DFT results

| formula | space group | theory | remark | result |
|---|---|---|---|---|
| cubic Si3Cl8 | F-43c | r²SCAN+rVV10 | - | band gap pressure coefficient -48.3 meV/GPa; calculated bandgap volume deformation potential α_V 0.43 eV; calculated hydrostatic deformation potential of the lowest direct gap (dE/d ln V) 0.43 eV; bulk modulus 8.8 GPa |
| triclinic CaFeF6 | P-1 | r²SCAN+U | - | band gap pressure coefficient 16.3 meV/GPa; calculated bandgap volume deformation potential α_V -0.23 eV; calculated hydrostatic deformation potential of the lowest direct gap (dE/d ln V) -0.41 eV; logarithmic volume derivative of the magnetic moment 0.04; bulk modulus 14.3 GPa |
| orthorhombic Ag3TaSe2S2 | Cmm2 | r²SCAN+rVV10 | - | band gap pressure coefficient 35.6 meV/GPa; calculated bandgap volume deformation potential α_V -0.89 eV; calculated hydrostatic deformation potential of the lowest direct gap (dE/d ln V) 1.03 eV; bulk modulus 25.0 GPa |
| NaCuZrTe3 | Pnma | r²SCAN+rVV10 | - | band gap pressure coefficient -29.1 meV/GPa; calculated bandgap volume deformation potential α_V 0.87 eV; calculated hydrostatic deformation potential of the lowest direct gap (dE/d ln V) 0.87 eV; bulk modulus 29.8 GPa |
| triclinic C14H10CdN6S2 | P-1 | r²SCAN+rVV10 | - | band gap pressure coefficient -220 meV/GPa; calculated bandgap volume deformation potential α_V 2.91 eV; calculated hydrostatic deformation potential of the lowest direct gap (dE/d ln V) 1.95 eV; bulk modulus 13.2 GPa |
| orthorhombic RuAsP | Pmn2_1 | r2SCAN meta-GGA | - | band gap pressure coefficient -0.3 meV/GPa; calculated bandgap volume deformation potential α_V 0.06 eV; calculated hydrostatic deformation potential of the lowest direct gap (dE/d ln V) -1.34 eV; bulk modulus 177 GPa |
| orthorhombic Sr5NbN4F2 | Amm2 | r2SCAN meta-GGA | - | band gap pressure coefficient 16.5 meV/GPa; calculated bandgap volume deformation potential α_V -1.09 eV; calculated hydrostatic deformation potential of the lowest direct gap (dE/d ln V) 0.79 eV; logarithmic volume derivative of the magnetic moment -0.03; bulk modulus 66.3 GPa |
| monoclinic TlS2IO8 | C2/m | r2SCAN meta-GGA | - | band gap pressure coefficient -52.3 meV/GPa; calculated bandgap volume deformation potential α_V 0.46 eV; calculated hydrostatic deformation potential of the lowest direct gap (dE/d ln V) 0.17 eV; bulk modulus 8.7 GPa |
| triclinic TmMoO4Br | P-1 | r2SCAN meta-GGA | 4f levels left out | band gap pressure coefficient -18.2 meV/GPa; calculated bandgap volume deformation potential α_V 1.09 eV; calculated hydrostatic deformation potential of the lowest direct gap (dE/d ln V) 1.13 eV; bulk modulus 60.0 GPa |
| rhombohedral MnMoF6 | R-3 | r²SCAN+U | - | band gap pressure coefficient -34.0 meV/GPa; calculated bandgap volume deformation potential α_V 0.54 eV; calculated hydrostatic deformation potential of the lowest direct gap (dE/d ln V) 0.08 eV; logarithmic volume derivative of the magnetic moment 0.01; bulk modulus 15.8 GPa |
| orthorhombic C6H5AgN2S | P2_12_12_1 | r²SCAN+rVV10 | - | band gap pressure coefficient -62.2 meV/GPa; calculated bandgap volume deformation potential α_V 0.74 eV; calculated hydrostatic deformation potential of the lowest direct gap (dE/d ln V) 0.23 eV; bulk modulus 11.9 GPa |
| monoclinic Ba3Mn2Ge4O14 | C2 | r²SCAN+U | - | band gap pressure coefficient 10.4 meV/GPa; calculated bandgap volume deformation potential α_V -0.96 eV; calculated hydrostatic deformation potential of the lowest direct gap (dE/d ln V) -0.89 eV; logarithmic volume derivative of the magnetic moment 0.12; bulk modulus 92.6 GPa |
| K2SrThS4 | P2/m | r²SCAN+rVV10 | - | band gap pressure coefficient -40.2 meV/GPa; calculated bandgap volume deformation potential α_V 1.61 eV; calculated hydrostatic deformation potential of the lowest direct gap (dE/d ln V) 1.71 eV; bulk modulus 40.1 GPa |
| orthorhombic Ba2LaCu2CoO7 | Pmmm | r²SCAN+U | - | band gap pressure coefficient -12.6 meV/GPa; calculated bandgap volume deformation potential α_V 1.47 eV; calculated hydrostatic deformation potential of the lowest direct gap (dE/d ln V) -1.84 eV; logarithmic volume derivative of the magnetic moment 0.10; bulk modulus 116 GPa |
| orthorhombic TmCuB5O10 | Ibam | r2SCAN meta-GGA | 4f levels left out; 4f moments left out | band gap pressure coefficient -9.1 meV/GPa; calculated bandgap volume deformation potential α_V 1.00 eV; calculated hydrostatic deformation potential of the lowest direct gap (dE/d ln V) 1.01 eV; logarithmic volume derivative of the magnetic moment 0.06; bulk modulus 110 GPa |
| orthorhombic ScTaPd2Sn2 | Pmn2_1 | r2SCAN meta-GGA | - | band gap pressure coefficient -1.6 meV/GPa; calculated bandgap volume deformation potential α_V 0.20 eV; calculated hydrostatic deformation potential of the lowest direct gap (dE/d ln V) -0.10 eV; bulk modulus 129 GPa |
| Y7Ta3O18 | P-1 | r2SCAN meta-GGA | - | band gap pressure coefficient -3.8 meV/GPa; calculated bandgap volume deformation potential α_V 0.65 eV; calculated hydrostatic deformation potential of the lowest direct gap (dE/d ln V) -1.38 eV; bulk modulus 170 GPa |
| orthorhombic KAlSb4 | Pnma | r²SCAN+rVV10 | - | band gap pressure coefficient -7.5 meV/GPa; calculated bandgap volume deformation potential α_V 0.19 eV; calculated hydrostatic deformation potential of the lowest direct gap (dE/d ln V) 0.19 eV; bulk modulus 24.9 GPa |
| triclinic K3Pb2Cl8 | P-1 | r²SCAN+rVV10 | - | band gap pressure coefficient -61.9 meV/GPa; calculated bandgap volume deformation potential α_V 0.47 eV; calculated hydrostatic deformation potential of the lowest direct gap (dE/d ln V) 0.02 eV; logarithmic volume derivative of the magnetic moment 0.10; bulk modulus 7.5 GPa |
| barylite (BaBe2Si2O7) | Pnma | r2SCAN meta-GGA | - | band gap pressure coefficient 84.4 meV/GPa; calculated bandgap volume deformation potential α_V -7.83 eV; calculated hydrostatic deformation potential of the lowest direct gap (dE/d ln V) -7.68 eV; bulk modulus 92.8 GPa |
| rhombohedral TiSiTe3 | R-3 | r²SCAN+rVV10 | - | band gap pressure coefficient -40.6 meV/GPa; calculated bandgap volume deformation potential α_V 0.98 eV; calculated hydrostatic deformation potential of the lowest direct gap (dE/d ln V) 0.55 eV; logarithmic volume derivative of the magnetic moment 0.52; bulk modulus 24.1 GPa |
| orthorhombic Ni3(BO3)2 | Pnnm | r²SCAN+U | - | band gap pressure coefficient 10.2 meV/GPa; calculated bandgap volume deformation potential α_V -1.70 eV; calculated hydrostatic deformation potential of the lowest direct gap (dE/d ln V) -1.98 eV; logarithmic volume derivative of the magnetic moment 0.04; bulk modulus 166 GPa |
| monoclinic Ba3Sn2As4 | P2_1/c | r²SCAN+rVV10 | - | band gap pressure coefficient -22.6 meV/GPa; calculated bandgap volume deformation potential α_V 0.90 eV; calculated hydrostatic deformation potential of the lowest direct gap (dE/d ln V) 0.96 eV; bulk modulus 39.8 GPa |
| orthorhombic CaGa2O4 | Pbcm | r2SCAN meta-GGA | - | band gap pressure coefficient 24.5 meV/GPa; calculated bandgap volume deformation potential α_V -1.69 eV; calculated hydrostatic deformation potential of the lowest direct gap (dE/d ln V) -1.69 eV; bulk modulus 69.2 GPa |